the reaction Al(C2H5)2(EtCp)* → Al(C2H5)2* + (EtCp)* on Al-terminated NiAl(100) was studied in r2SCAN+rVV10//rev-vdW-DF2 (remark: the same calculation in rev-vdW-DF2 missed its lab check), where its energy of the transition state relative to the gas-phase reactant equals -2.42 eV.